With HSE06 on r2SCAN geometries, we obtain for an O atom (neighbours Ga at 1.87 Å (which has 4 O), In at 2.11 Å (4 O), In at 2.12 Å (5 O); 3.29 Å from the defect) at an O vacancy (charge 0; the missing O was bonded to 3 In and 1 Ga; nearest metals In at 1.6 Å, In at 2.2 Å, In at 2.5 Å, Ga at 2.6 Å and Zn at 3.4 Å) in amorphous InGaZnO4 of low density (4.75 g/cm³) (remark: such values missed their lab check; a learned potential made the glass) a ¹⁷O quadrupole coupling constant (C_Q) of 5.53 MHz and an electric-field-gradient (EFG) asymmetry η of 0.66.